Calculated properties

compound & symmetry & system & functional & remark & result \\
\hline
LiSr$_{2}$SiO$_{4}$F & P2$_{1}$/m, no. 11 & Zn$_{Li}$, 1 in 4 & r²SCAN & - & total spin moment per cell 1 μ_B; largest on-site spin moment 0.148 μ_B \\
Nb4Pt & C2/m & (100) surface, 6.6 Å film & PBEsol & - & γ$_{surf}$ 3.47 J/m2 \\
Ta$_{4}$IrCo & P4/mcc, no. 124 & (1 0 1) face, 3.9 Å film & r²SCAN & - & γ$_{surf}$ 2.86 J/m2 \\
VOF$_{2}$ & P2$_{1}$/c, no. 14 & Cl$_{O}$, 1 in 8 & PBEsol+U & - & calculated HOMO-LUMO energy gap ΔE$_{HL}$ 1.617 eV \\
InAl$_{2}$As$_{3}$ & Cc, no. 9 & (0 1 0) face, 18.5 Å film & PET-OMat-S (machine-learned potential) & - & γ$_{surf}$ 0.58 J/m2 \\
In$_{2}$GaAl$_{3}$Sb$_{6}$ & Pm, no. 6 & As$_{Sb}$ (site 4 of 6), 1 in 24 & LDA & doubtful: it includes the strain energy of another functional's geometry & substitutional energy -0.32 eV \\
La$_{8}$Bi$_{2}$As$_{3}$PTe$_{2}$ & C2/m, no. 12 & - & PET-OMAD-S (machine-learned potential) & - & bulk modulus 61 GPa \\
SrAg$_{2}$Al$_{2}$ & I4/mmm, no. 139 & (1 0 0) face, 6.5 Å film & r2SCAN+SOC & - & near-Fermi-level density of states (DOS, window half-width ≈ 0.2 eV) 0.438 states/eV per atom \\